First-principles data

| crystal | case | method | remark | result |
|---|---|---|---|---|
| short-circuited metal-ferroelectric-metal capacitor of P4mm PbTiO₃(001) with SrO-terminated SrRuO₃(001) as the metal | 17 cation planes thick, ending in TiO2, cubic perovskite SrRuO3 strained to fit the film, abrupt single-domain model, with Sn in place of all the outermost cations at its top interface, polarized toward the top interface | r²SCAN+rVV10 | not checked against measurements; a band edge is near the Fermi level in r2SCAN+rVV10, so carriers may spill into the film | Pz(E = 0) of the mid-film structure 36.9 μC cm⁻² |
| shorted capacitor of monoclinic (P21/c) ZrO2 (001) between Ti-ended TiN(111) electrodes | 8 cation planes thick, clamped to the polar phase's lattice, twofold axis a along the polar phase's long axis, rock-salt TiN strained to fit the film, abrupt single-domain model | r²SCAN+rVV10 | not checked against measurements | normal component of the zero-field polarization for the geometry of the film's central layers, measured from centrosymmetric cubic fluorite 0.0 μC cm⁻²; electric flux density D at mid-thickness of the film 0.0 μC cm⁻²; out-of-plane strain εzz in the middle of the film (vs. bulk at the same in-plane lattice constants) 1.3 % |
| a shorted capacitor of polar (Pca21) Hf0.5Zr0.5O2 (111) between Ru(0001) electrodes | 6 cation planes thick, ordered alloy, at +2% biaxial strain, hcp Ru strained to fit the film, abrupt single-domain model, polarization counted from cubic fluorite | r²SCAN+rVV10 | not checked against measurements | normal component of the zero-field polarization for the geometry of the film's central layers, measured from centrosymmetric cubic fluorite 30.8 μC cm⁻²; electric flux density D at mid-thickness of the film 31.4 μC cm⁻²; out-of-plane strain εzz in the middle of the film (vs. bulk at the same in-plane lattice constants) 0.1 %; bulk ⟨Δz⟩ (mean out-of-plane polar cation–anion offset) 0.15 Å |
| a shorted capacitor of polar (Pca21) ZrO2 (001) between LaO-ended LaNiO3(001) electrodes | 8 cation planes thick, cubic perovskite LaNiO3 strained to fit the film, abrupt single-domain model, polarization counted from cubic fluorite | r²SCAN+rVV10 | not checked against measurements; the electrode is strained by up to 5.7%; an electrode reconstructed | normal component of the zero-field polarization for the geometry of the film's central layers, measured from centrosymmetric cubic fluorite 51.4 μC cm⁻²; electric flux density D at mid-thickness of the film 50.6 μC cm⁻²; out-of-plane strain εzz in the middle of the film (vs. bulk at the same in-plane lattice constants) 0.1 % |
| short-circuited W(110)/Pca2_1-Hf₀.₅Zr₀.₅O₂(001)/W(110) heterostructure | 8 cation planes thick, ordered alloy, bcc W strained to fit the film, abrupt single-domain model, polarization counted from cubic fluorite, with 1/2 O removed and 1/2 F added for each outermost cation at its top interface, polarized away from the top interface | r²SCAN+rVV10 | not checked against measurements | normal component of the zero-field polarization for the geometry of the film's central layers, measured from centrosymmetric cubic fluorite 61.1 μC cm⁻²; electric flux density D at mid-thickness of the film 62.4 μC cm⁻²; out-of-plane strain εzz in the middle of the film (vs. bulk at the same in-plane lattice constants) -0.3 %; bulk ⟨Δz⟩ (mean out-of-plane polar cation–anion offset) 0.29 Å |
| tetragonal (P4mm) KNbO₃(001) sandwiched between short-circuited Pd(001) electrodes | 16 cation planes thick, ending in NbO2 below and KO above, fcc Pd strained to fit the film, abrupt single-domain model, polarized toward the top interface | r²SCAN+rVV10 | not checked against measurements; carriers spilled into the film in r2SCAN+rVV10, so barriers and fields reflect a pinned band edge, not the interface | Pz(E = 0) of the mid-film structure 41.2 μC cm⁻²; electric flux density D at mid-thickness of the film 42.0 μC cm⁻² |
| shorted Mo(110)/t-HfO₂(100) (P42/nmc)/Mo(110) capacitor | 8 cation planes thick, clamped to the polar phase's lattice, pseudocubic indices, fourfold axis in the plane along the polar phase's long axis, bcc Mo strained to fit the film, abrupt single-domain model | r²SCAN+rVV10 | not checked against measurements | normal component of the zero-field polarization for the geometry of the film's central layers, measured from centrosymmetric cubic fluorite 0.8 μC cm⁻²; electric flux density D at mid-thickness of the film 0.9 μC cm⁻²; out-of-plane strain εzz in the middle of the film (vs. bulk at the same in-plane lattice constants) 0.1 % |
| tetragonal (P4mm) PbTiO₃(001) sandwiched between short-circuited Pt(001) electrodes | 17 cation planes thick, ending in TiO2, fcc Pt strained to fit the film, abrupt single-domain model, with Nb in place of all the outermost cations at its top interface, polarized toward the top interface | r²SCAN+rVV10 | not checked against measurements | Pz(E = 0) of the mid-film structure 90.3 μC cm⁻²; electric flux density D at mid-thickness of the film 90.1 μC cm⁻²; out-of-plane strain εzz in the middle of the film (vs. bulk at the same in-plane lattice constants) -0.2 %; bulk ⟨Δz⟩ (mean out-of-plane polar cation–anion offset) 0.41 Å |
| ZrN/GaN/ZrN stack in short circuit ((0001)-oriented wurtzite film, N-terminated (111) electrodes) | 8 cation monolayers, single-domain state, abrupt contacts to rs-ZrN strained onto the film | r²SCAN+rVV10 | not checked against measurements; carriers spilled into the film in r2SCAN+rVV10, so barriers and fields reflect a pinned band edge, not the interface | normal component of the zero-field polarization for the geometry of the film's central layers, measured from the centrosymmetric layered hexagonal structure 136.4 μC cm⁻²; electric flux density D at mid-thickness of the film 139.7 μC cm⁻² |
| TiC(001)/P4mm-KNbO₃(001)/TiC(001) capacitor under short-circuit boundary conditions | 17 cation planes thick, ending in KO, rock-salt TiC strained to fit the film, abrupt single-domain model | r²SCAN+rVV10 | not checked against measurements; the electrode is strained by up to 8.1%; carriers spilled into the film in r2SCAN+rVV10, so barriers and fields reflect a pinned band edge, not the interface | Pz(E = 0) of the mid-film structure 18.2 μC cm⁻² |
| (001)-oriented ferroelectric KNbO₃ film (P4mm) sandwiched between short-circuited iridium-terminated IrAl(001) electrodes | NbO₂-terminated film of 17 cation planes, IrAl electrodes (CsCl structure) coherently strained to the film, sharp interfaces, monodomain | r²SCAN+rVV10 | not checked against measurements; the electrode is strained by up to 6.1%; carriers spilled into the film in r2SCAN+rVV10, so barriers and fields reflect a pinned band edge, not the interface | Pz(E = 0) of the mid-film structure 28.8 μC cm⁻² |
| parallel-plate capacitor of wurtzite-type AlN(0001) with both Al(111) plates grounded | 10-cation-layer film, fcc Al electrodes strained to the film's lattice, monodomain, sharp interfaces | r²SCAN+rVV10 | not checked against measurements; an electrode reconstructed | normal component of the zero-field polarization for the geometry of the film's central layers, measured from the centrosymmetric layered hexagonal structure 135.4 μC cm⁻²; electric flux density D at mid-thickness of the film 135.5 μC cm⁻²; out-of-plane strain εzz in the middle of the film (vs. bulk at the same in-plane lattice constants) 0.1 % |
| TiN/Ga₀.₆₇Sc₀.₃₃N/TiN stack in short circuit ((0001)-oriented wurtzite film, Ti-terminated (111) electrodes) | 8-cation-layer film, minority cations ordered in zigzag chains, rocksalt TiN electrodes strained to the film lattice, monodomain | r²SCAN+rVV10 | not checked against measurements; an interface reacted | normal component of the zero-field polarization for the geometry of the film's central layers, measured from the centrosymmetric layered hexagonal structure 113.9 μC cm⁻²; electric flux density D at mid-thickness of the film 111.6 μC cm⁻²; out-of-plane strain εzz in the middle of the film (vs. bulk at the same in-plane lattice constants) 0.4 % |
| a shorted capacitor of tetragonal (P4mm) KNbO3 (001) between Co-ended CoAl(001) electrodes | 17 cation planes thick, ending in KO, CsCl-type CoAl strained to fit the film, abrupt single-domain model | r²SCAN+rVV10 | not checked against measurements; carriers spilled into the film in r2SCAN+rVV10, so barriers and fields reflect a pinned band edge, not the interface | Pz(E = 0) of the mid-film structure 27.3 μC cm⁻² |
| (001)-oriented ferroelectric BaTiO₃ film (P4mm) sandwiched between short-circuited iridium-terminated IrAl(001) electrodes | TiO₂-terminated film of 17 cation planes, IrAl electrodes (CsCl structure) coherently strained to the film, sharp interfaces, monodomain | r²SCAN+rVV10 | not checked against measurements; the electrode is strained by up to 6.2%; carriers spilled into the film in r2SCAN+rVV10, so barriers and fields reflect a pinned band edge, not the interface | Pz(E = 0) of the mid-film structure 27.4 μC cm⁻²; electric flux density D at mid-thickness of the film 26.6 μC cm⁻² |
| shorted capacitor of wurtzite Al0.67Sc0.33N (0001) on Ti-ended TiN(111) and under Al(111) | 8 cation planes thick, ordered alloy with zigzag chains of the rarer cation, rock-salt TiN and fcc Al strained to fit the film, abrupt single-domain model, polarized toward the top interface | r²SCAN+rVV10 | not checked against measurements; the bottom electrode is strained by up to 5.6% | normal component of the zero-field polarization for the geometry of the film's central layers, measured from the centrosymmetric layered hexagonal structure 108.9 μC cm⁻²; electric flux density D at mid-thickness of the film 110.3 μC cm⁻²; out-of-plane strain εzz in the middle of the film (vs. bulk at the same in-plane lattice constants) 0.6 % |
| (001)-oriented ferroelectric KNbO₃ film (P4mm) sandwiched between short-circuited ruthenium-terminated RuAl(001) electrodes | NbO₂-terminated film of 17 cation planes, RuAl electrodes (CsCl structure) coherently strained to the film, sharp interfaces, monodomain | r²SCAN+rVV10 | not checked against measurements; the electrode is strained by up to 5.8%; carriers spilled into the film in r2SCAN+rVV10, so barriers and fields reflect a pinned band edge, not the interface | Pz(E = 0) of the mid-film structure 27.2 μC cm⁻² |
| short-circuited metal-ferroelectric-metal capacitor of P4mm KNbO₃(001) with NiO₂-terminated LaNiO₃(001) as the metal | 17 cation planes with KO outermost, LaNiO₃ (Pm-3m perovskite) strained to the film's in-plane cell, sharp-interface monodomain model | r²SCAN+rVV10 | not checked against measurements; carriers spilled into the film in r2SCAN+rVV10, so barriers and fields reflect a pinned band edge, not the interface | Pz(E = 0) of the mid-film structure 28.6 μC cm⁻² |
| parallel-plate capacitor of wurtzite-type Al₀.₆₇Sc₀.₃₃N(0001) with both Pt(111) plates grounded | monodomain ferroelectric 12 cation layers thick, fcc Pt strained to be commensurate with it, less abundant cation ordered into zigzag chains, sharp interfaces | r²SCAN+rVV10 | not checked against measurements | normal component of the zero-field polarization for the geometry of the film's central layers, measured from the centrosymmetric layered hexagonal structure 107.5 μC cm⁻²; electric flux density D at mid-thickness of the film 108.1 μC cm⁻²; out-of-plane strain εzz in the middle of the film (vs. bulk at the same in-plane lattice constants) 0.1 %; bulk ⟨Δz⟩ (mean out-of-plane polar cation–anion offset) 0.50 Å |
| short-circuited metal-insulator-metal stack of W(110), monoclinic P21/c HfO₂(001) and W(110) | 8 cation planes thick, clamped to the polar phase's lattice, twofold axis a along the polar phase's long axis, bcc W strained to fit the film, abrupt single-domain model | r²SCAN+rVV10 | not checked against measurements | normal component of the zero-field polarization for the geometry of the film's central layers, measured from centrosymmetric cubic fluorite 0.0 μC cm⁻²; electric flux density D at mid-thickness of the film 0.1 μC cm⁻²; out-of-plane strain εzz in the middle of the film (vs. bulk at the same in-plane lattice constants) 0.4 % |
| a shorted capacitor of tetragonal (P4mm) BaTiO3 (001) between RuO2-ended SrRuO3(001) electrodes | 17 cation planes thick, ending in BaO, cubic perovskite SrRuO3 strained to fit the film, abrupt single-domain model, with Sr in place of all the outermost cations at its top interface, polarized toward the top interface | r²SCAN+rVV10 | not checked against measurements | Pz(E = 0) of the mid-film structure 21.6 μC cm⁻²; out-of-plane strain εzz in the middle of the film (vs. bulk at the same in-plane lattice constants) -1.0 %; bulk ⟨Δz⟩ (mean out-of-plane polar cation–anion offset) 0.14 Å |
| short-circuited Ta(110)/Pca2_1-Hf₀.₅Zr₀.₅O₂(001)/Ta(110) heterostructure | thickness 8 cation planes, chemically ordered alloy, bcc-Ta strained in plane to the ferroelectric, atomically sharp interfaces, monodomain, polarization with respect to the cubic fluorite phase | r²SCAN+rVV10 | not checked against measurements | normal component of the zero-field polarization for the geometry of the film's central layers, measured from centrosymmetric cubic fluorite 59.2 μC cm⁻²; electric flux density D at mid-thickness of the film 60.1 μC cm⁻²; out-of-plane strain εzz in the middle of the film (vs. bulk at the same in-plane lattice constants) -0.2 %; bulk ⟨Δz⟩ (mean out-of-plane polar cation–anion offset) 0.29 Å |
| parallel-plate capacitor of wurtzite-type ZnO(0001) with both Pd(111) plates grounded | 8-cation-layer film, fcc Pd electrodes strained to the film's lattice, monodomain, sharp interfaces | r²SCAN+rVV10 | not checked against measurements; a band edge is near the Fermi level in r2SCAN+rVV10, so carriers may spill into the film | normal component of the zero-field polarization for the geometry of the film's central layers, measured from the centrosymmetric layered hexagonal structure 85.6 μC cm⁻² |
| TaN/ZnO/TaN stack in short circuit ((0001)-oriented wurtzite film, N-terminated (111) electrodes) | 8 cation monolayers, single-domain state, abrupt contacts to rs-TaN strained onto the film | r²SCAN+rVV10 | not checked against measurements; an electrode reconstructed; carriers spilled into the film in r2SCAN+rVV10, so barriers and fields reflect a pinned band edge, not the interface | normal component of the zero-field polarization for the geometry of the film's central layers, measured from the centrosymmetric layered hexagonal structure 86.8 μC cm⁻² |